Calculated properties

When Cu2SiSe3(100) surface (space group Cmc2_1, No. 36) (film thickness 11.5 Å) is calculated with DFT-HSE06, the electron affinity is 3.4 eV.
We ran r2SCAN+D3(BJ) on a free-standing 2D crystal of CuAlTe2 (space group Pm, No. 6) (3-layer) and found that its electron affinity is 3.3 eV.
We ran DFT-PBEsol on BiF2Cl(001) surface (space group Cmcm, No. 63) (film thickness 14.3 Å) and found that its electron affinity is 4.6 eV.
When Cd2OS(010) surface (space group Cm, No. 8) (film thickness 7.7 Å) is calculated with HISS, the electron affinity is 4.1 eV.
We ran HISS+SOC on Sr2Ti2Bi2OF2(100) surface (space group I4/mmm, No. 139) (film thickness 4.1 Å) (remark: doubtful: this k-mesh is coarse for a metal) and found that its electron affinity is 3.1 eV.
When the (100) surface of K2MgGeS4 (space group C2) (3.5 Å film) is calculated with rMS-RPBEl, the electron affinity is 2.7 eV.
When K2TiBr4I2(001) surface (space group C2/m, No. 12) (film thickness 6.2 Å) is calculated with DFT-r2SCAN, the electron affinity is 4.8 eV.
We ran rVV10 on a free-standing 2D crystal of CaPS3 (space group R-3, No. 148) (1-layer) and found that its electron affinity is 4.1 eV.
We ran DFT-r2SCAN on Al2NP(110) surface (space group Pmc2_1, No. 26) (film thickness 15.1 Å) and found that its electron affinity is 3.6 eV.
When the (110) surface of In2GaAs3 (space group C2221) (5.7 Å film) is calculated with DFT-r2SCAN, the electron affinity is 3.9 eV.
We ran r2SCAN+D4 on CdZn4O5(100) surface (space group I-4, No. 82) (film thickness 14.7 Å) and found that its electron affinity is 5.0 eV.
We ran DFT-PBEsol on SrZnO2(11-20) surface (space group R-3m, No. 166) (film thickness 3.8 Å) and found that its electron affinity is 2.3 eV.
We ran DFT (LDA) on a thin film exposing the (100) face of FeSb2O6 (approximately 9 Å thick, with S on the outermost O sites) and found that its electron affinity is 5.6 eV.
We ran HISS on the (11-20) surface of GaAl4N2As3 (space group R3m) (3.7 Å film) (remark: doubtful: the cells may differ in a second way, such as a distortion that only some of them made, so their differences needn't come from the stated change) and found that its electron affinity is 3.3 eV.
We ran PBEsol+U on Ag2PdCoF6(110) surface (space group P-1, No. 2) (film thickness 6.4 Å) and found that its electron affinity is 6.2 eV.
When SnGe3S2Se2(11-20) surface (space group R3m, No. 160) (film thickness 3.9 Å) is calculated with DFT (LDA), the electron affinity is 4.0 eV.
When fluorite-type RaF2(110) surface (film thickness 6.7 Å) is calculated with r2SCAN+D4+SOC, the electron affinity is 0.6 eV.
When InGa2Sb3(110) surface (space group Cmc2_1, No. 36) (film thickness 13.0 Å) is calculated with DFT-r2SCAN, the electron affinity is 3.8 eV.
When Sr2FeNbO6(010) surface (space group P2_1/c, No. 14) (film thickness 8.3 Å) is calculated with r2SCAN+rVV10 (remark: not the ground state), the electron affinity is 4.5 eV.
When MgPb4S4Se(110) surface (space group C2/m, No. 12) (film thickness 11.6 Å) is calculated with DFT-PBEsol, the electron affinity is 3.5 eV.
We ran HSE12 on a free-standing 2D crystal of MgTe (space group R-3m, No. 166) (4-layer) and found that its electron affinity is 3.0 eV.
When Zr2N2O(100) surface (space group I4/mmm, No. 139) (film thickness 10.0 Å) is calculated with DFT-HSE06, the electron affinity is 2.1 eV.
We ran TASK on LiMgN(110) surface (space group F-43m, No. 216) (film thickness 7.0 Å) and found that its electron affinity is 1.1 eV.
When a sheet of WSTe (space group R3m) (4 layers) is calculated with rVV10 (remark: doubtful), the electron affinity is 3.3 eV.
We ran HSE12s on the (100) surface of InAlN2 (space group Pna21) (8.6 Å film) and found that its electron affinity is 3.7 eV.
When the (0001) surface of hexagonal YH3O3 (space group P63/m) (5.2 Å film) is calculated with SCAN, the electron affinity is 1.3 eV.
When Cs2PdTe2(010) surface (space group Immm, No. 71) (film thickness 16.4 Å) is calculated with DFT-HSE06, the electron affinity is 3.1 eV.
We ran DFT-r2SCAN on the (110) surface of CsBr2 (space group I4/mmm) (13.8 Å film) and found that its electron affinity is 3.6 eV.
When Cd3Zn2SeTe4(11-20) surface (space group R3m, No. 160) (film thickness 6.6 Å) is calculated with DFT-HSE06, the electron affinity is 3.5 eV.
We ran DFT-PBEsol on the (010) surface of CsAsH2 (space group Cm) (5.9 Å film) and found that its electron affinity is 1.6 eV.
When In2SnTeO8(010) surface (space group Cmmm, No. 65) (film thickness 3.5 Å) is calculated with r2SCAN+D3(BJ), the electron affinity is 5.3 eV.
When the (010) surface of Mg2ZnTe3 (space group Cc) (6.7 Å film) is calculated with rev-vdW-DF2, the electron affinity is 3.7 eV.